DFT results

CuTa$_2$F$_{12}$ [No. 2]
functional: r2SCAN+U+rVV10
magnitude of the Ta quadrupole coupling constant: 760 MHz
highest NQR transition frequency for Ta: 148 MHz

orthorhombic perovskite NaNiF$_3$
functional: r2SCAN+U
hole mass along the b-axis: 5.8 mₑ
hole eff. mass (a direction): 6.5 mₑ
m$_h$* (∥ c): 7.1 mₑ

SbPOF$_8$ [No. 14]
functional: r2SCAN+rVV10
mean atomic volume: 14.1 Å³/atom

CsCo(SO$_4$)$_2$ [No. 2]
functional: r2SCAN+U
elastic modulus c$_{11}$: 74.3 GPa
elastic modulus c$_{12}$: 10.0 GPa
elastic modulus c$_{13}$: 18.6 GPa
elastic modulus c$_{22}$: 71.3 GPa
elastic modulus c$_{23}$: 19.9 GPa
elastic modulus c$_{33}$: 37.9 GPa

Li$_2$LaInO$_4$ [No. 121]
functional: r2SCAN
mean atoms-in-molecules (AIM) charge on Li: 0.89 e
mean atoms-in-molecules (AIM) charge on La: 2.10 e
mean atoms-in-molecules (AIM) charge on In: 1.80 e
mean atoms-in-molecules (AIM) charge on O: -1.42 e

MgFe$_3$Ru$_3$P$_4$ [No. 187]
functional: r2SCAN + SOC
magnetocrystalline anisotropy energy per unit volume: 0.94 MJ/m³
magnetocrystalline anisotropy (MCA): 0.28 meV per magnetic atom

Cs2RbNdF6 [P21/c]
functional: r2SCAN
remark: 4f levels left out
computed band gap: 7.08 eV

Cs3U2O7 [Cmcm]
functional: HSE06
computed band gap: 2.96 eV